Computed values

LAK on r2SCAN geometries gives an In atom (bonded to 6 O; 3.83 Å from the defect) at an O vacancy (charge +2; the missing O was bonded to 1 In, 1 Ga and 2 Zn; nearest metals In at 2.3 Å, Zn at 2.4 Å, Zn at 2.5 Å, Ga at 2.8 Å and Zn at 3.4 Å) in InGaZnO4 in a low-density amorphous state at 5.24 g/cm³ (remark: such values missed their lab check, which had only other elements; a learned potential made the glass) a C_Q(¹¹⁵In) of -285 MHz.